Simulation summary

[r2SCAN] pyrochlore ytterbium stannate: electrons per atom (filled shells, Yb 5d) = 1.1, band centre from the valence band top (filled shells, Yb 5d) = -2.81 eV, electrons per atom (filled shells, Yb 4f) = 13.1, band centre from the valence band top (filled shells, Yb 4f) = -1.35 eV, electrons per atom (filled shells, Sn 5s) = 0.6, band centre from the valence band top (filled shells, Sn 5s) = -6.33 eV
[r²SCAN+rVV10] C14H14BrNO3 (space group P-1): electrons per atom (filled shells, N 2p) = 3.8, band centre from the valence band top (filled shells, N 2p) = -6.18 eV, electrons per atom (filled shells, Br 4p) = 5.1, band centre from the valence band top (filled shells, Br 4p) = -2.09 eV